W in Im-3m, B migration by the interstitial mechanism; PBEsol + harmonic transition-state theory on rescaled r2SCAN geometries and vibrations (remark: the same calculation in r2SCAN missed its lab check on diffusivities); log10 of the diffusion coefficient in m²/s at 100 °C: -28.5; log10 of the diffusion coefficient in m²/s at 400 °C: -18.7; log10 of the diffusion coefficient in m²/s at 800 °C: -14.2; diffusion activation energy Q (from the slope of the Arrhenius plot at 400 °C): 1.63 eV; log₁₀[D₀/(m² s⁻¹)] at 400 °C: -6.5
iridium monosilicide (IrSi) in Pnma, No. 62, interstitial N diffusion, transport along [100], the axis of lowest mobility; r2SCAN+rVV10 + harmonic transition-state theory on rescaled r2SCAN geometries and vibrations (remark: not checked against measurements; reaching this path from the most stable site may cost more); log10 of the diffusion coefficient in m²/s at 100 °C: -27.2; log10 of the diffusion coefficient in m²/s at 400 °C: -17.6; log10 of the diffusion coefficient in m²/s at 800 °C: -13.3; diffusion activation energy Q (from the slope of the Arrhenius plot at 400 °C): 1.58 eV; log₁₀[D₀/(m² s⁻¹)] at 400 °C: -5.8
iridium (Ir) in Fm-3m, No. 225, interstitial H diffusion, over-barrier hopping only; PBEsol + harmonic transition-state theory on rescaled r2SCAN geometries and vibrations (remark: the same calculation in r2SCAN missed its lab check on activation energies); log10 of the diffusion coefficient in m²/s at 100 °C: -14.2; log10 of the diffusion coefficient in m²/s at 400 °C: -10.9; log10 of the diffusion coefficient in m²/s at 800 °C: -9.4; diffusion activation energy Q (from the slope of the Arrhenius plot at 400 °C): 0.54 eV; log₁₀[D₀/(m² s⁻¹)] at 400 °C: -6.8
titanium mononitride (TiN) in Fm-3m, No. 225, interstitial Ar diffusion, at the energy minimum Ar displaces one N atom and sits on its lattice site; PBEsol + harmonic transition-state theory on rescaled r2SCAN geometries and vibrations (remark: not checked against measurements; the small cell strains the interstitial, raising its energy; the small cell strains the saddle, raising its energy; most of the impurity would be trapped at vacancies, so a measured diffusivity would be lower); log10 of the diffusion coefficient in m²/s at 100 °C: -31.9; log10 of the diffusion coefficient in m²/s at 400 °C: -21.2; log10 of the diffusion coefficient in m²/s at 800 °C: -16.2; diffusion activation energy Q (from the slope of the Arrhenius plot at 400 °C): 1.78 eV; log₁₀[D₀/(m² s⁻¹)] at 400 °C: -7.9
added oxygen atom in amorphous Ta50C25N25, averaged over the simulated samples, no tunneling contribution; RPBE + harmonic transition-state theory on rescaled r2SCAN geometries and vibrations (remark: not checked against measurements; a saddle's energy may be too low, if the glass itself settled; a most stable site has a host atom moved to another place, and a lower one may have been missed; mostly host atoms move at a saddle, so the prefactor is poor; for H in metallic glasses such barriers are mostly above the measured ones; a learned potential made the glass; may be off by several orders of magnitude); log10 of the diffusion coefficient in m²/s at 25 °C: -44.5; log10 of the diffusion coefficient in m²/s at 100 °C: -36.9; log10 of the diffusion coefficient in m²/s at 400 °C: -23.4
CuAl2 in I4/mcm, S migration by the interstitial mechanism, in the slowest direction, within the (001) plane; RPBE + harmonic transition-state theory on rescaled r2SCAN geometries and vibrations (remark: not checked against measurements; most of the impurity would be trapped at vacancies, so a measured diffusivity would be lower); log10 of the diffusion coefficient in m²/s at 100 °C: -28.4; log10 of the diffusion coefficient in m²/s at 400 °C: -18.3; log10 of the diffusion coefficient in m²/s at 800 °C: -13.6; diffusion activation energy Q (from the slope of the Arrhenius plot at 400 °C): 1.67 eV; log₁₀[D₀/(m² s⁻¹)] at 400 °C: -5.8
tantalum mononitride (TaN) in P-6m2, No. 187, interstitial O diffusion, along the [001] axis of maximum diffusivity; r2SCAN + harmonic transition-state theory (remark: not checked against measurements; a lower path may have been missed; most of the impurity would be trapped at vacancies, so a measured diffusivity would be lower); log10 of the diffusion coefficient in m²/s at 100 °C: -62.8; log10 of the diffusion coefficient in m²/s at 400 °C: -37.4; log10 of the diffusion coefficient in m²/s at 800 °C: -25.7; diffusion activation energy Q (from the slope of the Arrhenius plot at 400 °C): 4.21 eV; log₁₀[D₀/(m² s⁻¹)] at 400 °C: -5.9
titanium disilicide (TiSi2) in Fddd, No. 70, interstitial N diffusion, parallel to [001], the direction of lowest diffusivity, lattice parameters ordered a < b < c; PBEsol + harmonic transition-state theory on rescaled r2SCAN geometries and vibrations (remark: not checked against measurements); log10 of the diffusion coefficient in m²/s at 100 °C: -18.1; log10 of the diffusion coefficient in m²/s at 400 °C: -13.0; log10 of the diffusion coefficient in m²/s at 800 °C: -10.6; diffusion activation energy Q (from the slope of the Arrhenius plot at 400 °C): 0.85 eV; log₁₀[D₀/(m² s⁻¹)] at 400 °C: -6.6
Ti2AlC in P63/mmc, H migration by the interstitial mechanism, no tunneling, in the slowest direction, along [001]; PBEsol + harmonic transition-state theory on rescaled r2SCAN geometries and vibrations (remark: not checked against measurements); log10 of the diffusion coefficient in m²/s at 100 °C: -31.8; log10 of the diffusion coefficient in m²/s at 400 °C: -19.8; log10 of the diffusion coefficient in m²/s at 800 °C: -14.4; diffusion activation energy Q (from the slope of the Arrhenius plot at 400 °C): 1.97 eV; log₁₀[D₀/(m² s⁻¹)] at 400 °C: -5.1
ruthenium metal (Ru) in P63/mmc, No. 194, interstitial C diffusion, along the [001] axis of maximum diffusivity; r2SCAN+rVV10 + harmonic transition-state theory on rescaled r2SCAN geometries and vibrations (remark: the same calculation in r2SCAN missed its lab check on diffusivities); log10 of the diffusion coefficient in m²/s at 100 °C: -26.4; log10 of the diffusion coefficient in m²/s at 400 °C: -17.4; log10 of the diffusion coefficient in m²/s at 800 °C: -13.2; diffusion activation energy Q (from the slope of the Arrhenius plot at 400 °C): 1.50 eV; log₁₀[D₀/(m² s⁻¹)] at 400 °C: -6.1
rhenium (Re) in P63/mmc, No. 194, interstitial H diffusion, ∥ (001) plane, direction of lowest diffusivity, no quantum tunneling; r2SCAN+rVV10 + harmonic transition-state theory on rescaled r2SCAN geometries and vibrations (remark: the same calculation in r2SCAN missed its lab check on activation energies); log10 of the diffusion coefficient in m²/s at 100 °C: -17.2; log10 of the diffusion coefficient in m²/s at 400 °C: -12.3; log10 of the diffusion coefficient in m²/s at 800 °C: -10.0; diffusion activation energy Q (from the slope of the Arrhenius plot at 400 °C): 0.82 eV; log₁₀[D₀/(m² s⁻¹)] at 400 °C: -6.1
AlSc in Pm-3m, No. 221, interstitial H diffusion, over-barrier hopping only; RPBE + harmonic transition-state theory on rescaled r2SCAN geometries and vibrations (remark: not checked against measurements); log10 of the diffusion coefficient in m²/s at 100 °C: -9.5; log10 of the diffusion coefficient in m²/s at 400 °C: -8.0; log10 of the diffusion coefficient in m²/s at 800 °C: -7.3; diffusion activation energy Q (from the slope of the Arrhenius plot at 400 °C): 0.25 eV; log₁₀[D₀/(m² s⁻¹)] at 400 °C: -6.1
ruthenium monosilicide (RuSi) in Pm-3m, No. 221, interstitial F diffusion; PBEsol + harmonic transition-state theory on rescaled r2SCAN geometries and vibrations (remark: not checked against measurements; most of the impurity would be trapped at vacancies, so a measured diffusivity would be lower); log10 of the diffusion coefficient in m²/s at 100 °C: -13.3; log10 of the diffusion coefficient in m²/s at 400 °C: -10.3; log10 of the diffusion coefficient in m²/s at 800 °C: -9.0; diffusion activation energy Q (from the slope of the Arrhenius plot at 400 °C): 0.49 eV; log₁₀[D₀/(m² s⁻¹)] at 400 °C: -6.7
zirconium (Zr) in P63/mmc, No. 194, interstitial N diffusion, along the axis of minimum mobility, little anisotropy; r2SCAN + harmonic transition-state theory (remark: this method missed its lab check on diffusivities); log10 of the diffusion coefficient in m²/s at 100 °C: -39.1; log10 of the diffusion coefficient in m²/s at 400 °C: -24.4; log10 of the diffusion coefficient in m²/s at 800 °C: -17.5; diffusion activation energy Q (from the slope of the Arrhenius plot at 400 °C): 2.45 eV; log₁₀[D₀/(m² s⁻¹)] at 400 °C: -6.0
added oxygen atom in amorphous Ru72B28, averaged over the simulated samples, no tunneling contribution; PBEsol + harmonic transition-state theory on rescaled r2SCAN geometries and vibrations (remark: not checked against measurements; leaves out a cell with no converged saddle; for H in metallic glasses such barriers are mostly above the measured ones; a learned potential made the glass; may be off by several orders of magnitude); log10 of the diffusion coefficient in m²/s at 25 °C: -33.0; log10 of the diffusion coefficient in m²/s at 100 °C: -27.7; log10 of the diffusion coefficient in m²/s at 400 °C: -18.4
Rh in Fm-3m, He migration by the interstitial mechanism; RPBE + harmonic transition-state theory on rescaled r2SCAN geometries and vibrations (remark: not checked against measurements; rough, as the barrier is comparable to kT; most of the impurity would be trapped at vacancies, so a measured diffusivity would be lower); log10 of the diffusion coefficient in m²/s at 100 °C: -9.7; log10 of the diffusion coefficient in m²/s at 400 °C: -8.7; log10 of the diffusion coefficient in m²/s at 800 °C: -8.2; diffusion activation energy Q (from the slope of the Arrhenius plot at 400 °C): 0.17 eV; log₁₀[D₀/(m² s⁻¹)] at 400 °C: -7.4